Crystal  Symmetry  Case  Theory  Remark  Result
intermetallic SrHfTaIr₂  #119  -  r2SCAN  -  field gradient Vzz (Hf) 29.9 ×10²¹ V/m²
intermetallic La₃Ni₃Ir  #63  -  r2SCAN  -  field gradient Vzz (Ir) 32.5 ×10²¹ V/m²; field gradient's asymmetry (Ir) 0.79; quadrupole coupling size (Ir) 641 MHz; highest NQR line (Ir) 352 MHz
BaBiSbO₆  #163  Co incorporated on the Bi sublattice (Co_Bi), host decomposition products as atomic reservoirs  r2SCAN with HSE06 band edges  further charges may be stable  formation energy with Fermi level at valence band top (charge +2) 0.67 eV; formation energy with Fermi level at valence band top (charge +1) 0.30 eV
titanium palladium antimonide (Ti₆Pd₅Sb)  #65  -  r2SCAN  -  Neel temperature 149 K; mean field temperature 307 K
potassium gold arsenide (K₅AuAs₂)  #194  -  HSE06 + SOC  -  undoped conductivity over relaxation time (a, 600 K) 0.00056 ×10¹⁸ per Ω m s; undoped conductivity over relaxation time (a, 900 K) 0.024 ×10¹⁸ per Ω m s; undoped conductivity over relaxation time (c, 600 K) 0.00082 ×10¹⁸ per Ω m s; undoped conductivity over relaxation time (c, 900 K) 0.037 ×10¹⁸ per Ω m s
Cu2In2TeS3  C2  -  r2SCAN  -  hole polaron mass 0.78 m_e
PbMnO(BO₃)  #62  -  r2SCAN + SOC  -  magnetic anisotropy constant 0.33 MJ/m³; magnetic anisotropy energy 0.18 meV per magnetic atom; magnetic anisotropy field 1.6 T; magnetic hardness parameter 1.21; bound on the energy product 57 kJ/m³
NbC(100) on top of Pd₂Si(101̄0)  -  -  r2SCAN+rVV10  -  work of separation 2.19 J/m²; shortest distance across 1.96 Å; contact potential -0.97 eV
barium cadmium tantalate (Ba₃CdTa₂O₉)  #164  W incorporated on the Ta sublattice (W_Ta)  r2SCAN with HSE06 band edges  further charges may be stable  emission width at 300 K (hole capture at charge 0) 0.67 eV
intermetallic Fe₂Ga₃  #164  -  r2SCAN + SOC  -  orbital moments (spins along c, Fe) 0.072 μB; orbital moments (spins along a, Fe) 0.051 μB
51R-silicon carbide  -  valence-band holes  r2SCAN + SOC  -  Seebeck coefficient at 900 K (doping 1e+18 per cm³) 743 μV/K; Seebeck coefficient at 900 K (doping 1e+19 per cm³) 545 μV/K; Seebeck coefficient at 900 K (doping 1e+21 per cm³) 164 μV/K
intermetallic BaSrMgPd  #160  -  r2SCAN+rVV10  -  states at the Fermi level 0.47 per eV per atom
amorphous SiO₂/LaNb interface  -  -  r2SCAN  a learned potential made the glass  unrelaxed work of separation 1.861 J/m²
Mn₆O₇F₅  #1  -  r2SCAN+U  -  mean field temperature 177 K
intermetallic Mn₂FeSn₃  #65  -  r2SCAN  -  formation energy -0.02 eV per atom
intermetallic BaCa₂YPt  #123  -  r2SCAN  -  field gradient's asymmetry (Ca) 0.09